Calculated properties

gray As [R-3m], substitutional Si impurity (Si(As)), 1 of 54 replaced; OFR2 (remark: doubtful: it includes the strain energy of another functional's geometry); energy of substitution: 0.0 eV
MoCu3Te4 [P-43m], Se substituting for Te, 1 in 16; r2SCAN; energy of substitution: -0.4 eV
Au5Ag intermetallic [P4/mmm], Pt substituting for Ag (Pt(Ag)), 1 of 4 replaced; r2SCAN+rVV10; energy of substitution: 0.1 eV
HfIrAl2 intermetallic [Cmcm], Ni substituting for Ir (Ni(Ir)), 1 of 8 replaced; r2SCAN; energy of substitution: 0.7 eV
Re3SnS4Te4 [R3m], Se substituting for S (Se(S)) (next to 3 Re), 1 of 16 replaced; rev-vdW-DF2 (remark: doubtful: it includes the strain energy of another functional's geometry); energy of substitution: 0.6 eV
Zr10IrSb5 [C2], Ta substituting for Zr (site 4 of 6), 1 in 20; r2SCAN; energy of substitution: 1.4 eV
iron aluminum silicide (Fe14AlSi) [P4/mmm], Ni substituting for Fe (Ni(Fe)) (site 3 of 5), 1 of 28 replaced; r2SCAN; energy of substitution: 0.2 eV
zirconium titanium silicide (Zr2Ti3Si4) [P21/c], Ge substituting for Si (Ge(Si)) (next to 1 Si, 5 Ti and 3 Zr), 1 of 16 replaced; SevenNet-0 (machine-learned potential); energy of substitution: 0.2 eV
Sc3Ru2Ni intermetallic [P4/mmm], Fe substituting for Ni (Fe(Ni)), 1 of 4 replaced; WC (remark: doubtful: it includes the strain energy of another functional's geometry); energy of substitution: 1.4 eV
Nb3Si2 [P4/mbm], Sr substituting for Nb (6-fold site), 1 in 18; rev-vdW-DF2 (remark: doubtful: it includes the strain energy of another functional's geometry); energy of substitution: 2.8 eV
bismuth vanadium oxide (Bi4V2O11) [P-1], Mo substituting for vanadium (Mo(V)), 1 of 4 replaced; PBEsol; energy of substitution: 2.3 eV
platinum titanium niobium sulfide (PtTiNb2S8) [P3m1], Zr substituting for Nb (Zr(Nb)) (site 2 of 2), 1 of 8 replaced; PET-MAD-S 1.6 (machine-learned potential) (remark: doubtful: it includes the strain energy of another functional's geometry); energy of substitution: -1.6 eV
Ga5AlAs5Sb [Cm], P substituting for Sb, 1 in 4; HSE06 (remark: doubtful: it includes the strain energy of another functional's geometry); energy of substitution: -0.7 eV
delta-Pd2Al3, Nb substituting for Pd (Nb(Pd)), 1 of 18 replaced; rMS-RPBEl (remark: doubtful: it includes the strain energy of another functional's geometry); energy of substitution: 3.8 eV
TiNb3S6 [P6322], N substituting for S, 1 in 24; PET-OMat-S (machine-learned potential); energy of substitution: 0.7 eV
La2TiRh4Si3 [C222], Pb substituting for Si (4-fold site), 1 in 9; PBEsol; energy of substitution: 1.7 eV
Sr2Ca2SbBiO [I4mm], As substituting for Bi (As(Bi)), 1 of 5 replaced; PBEsol; energy of substitution: -0.5 eV
MoCoGa intermetallic [F-43m], Ir substituting for Co (Ir(Co)), 1 of 8 replaced; TM (remark: doubtful: it includes the strain energy of another functional's geometry); energy of substitution: 0.1 eV
Ba3Hg10In [C2/m], Ag substituting for Hg (10-fold site), 1 in 20; PET-OMAD-S (machine-learned potential); energy of substitution: 0.4 eV
Ca2PtPd3Ga4 intermetallic [C222], Si substituting for Ga (Si(Ga)) (site 2 of 3), 1 of 12 replaced; GAM (remark: doubtful: it includes the strain energy of another functional's geometry); energy of substitution: 0.2 eV
ZnN4H8Cl2 [C2/m], Se substituting for Cl (Se(Cl)), 1 of 6 replaced; HSE06; energy of substitution: 3.0 eV
barium lanthanum oxide (BaLaO) [P4/nmm], Gd substituting for La (Gd(La)), 1 of 8 replaced; PBEsol; energy of substitution: -0.3 eV
BaCuAlSi2 [I-4m2], Zn substituting for Si, 1 in 10; HSE06; energy of substitution: 0.1 eV
Rb2KCoH6 [Fm-3m], Sr substituting for Rb, 1 in 8; PBEsol; energy of substitution: -0.2 eV
Ti6CSb [R-3], Ge substituting for Sb (Ge(Sb)), 1 of 4 replaced; HSE06; energy of substitution: 0.1 eV
Mg2RhBiO6 [R3], Pt substituting for Rh, 1 in 4; r2SCAN+rVV10 (remark: doubtful: it includes the strain energy of another functional's geometry); energy of substitution: 1.1 eV
silver aluminum oxide (AgAlO2) [P63/mmc], Cu substituting for Ag (Cu(Ag)), 1 of 8 replaced; vdW-DF3-opt2; energy of substitution: -0.2 eV
Mo3Ir [Pm-3n], La substituting for Mo, 1 in 24; mBEEF (remark: doubtful: it includes the strain energy of another functional's geometry); energy of substitution: 2.9 eV
ZrSn3SSe7 [P1], N substituting for Se (N(Se)) (site 1 of 7), 1 of 14 replaced; LDA (remark: doubtful: it includes the strain energy of another functional's geometry); energy of substitution: 1.0 eV
Cd3Zn5S6Te2 [P3m1], I substituting for S (site 2 of 6), 1 in 18; LDA (remark: doubtful: it includes the strain energy of another functional's geometry); energy of substitution: 1.4 eV
Ta3Sn [Pm-3n], Sb substituting for Sn, 1 in 16; SevenNet-l3i5 (machine-learned potential); energy of substitution: -0.4 eV
barium magnesium aluminum germanide (Ba2MgAl3Ge4) [C222], Cd substituting for Al (Cd(Al)) (5-fold site), 1 of 9 replaced; r2SCAN; energy of substitution: 0.0 eV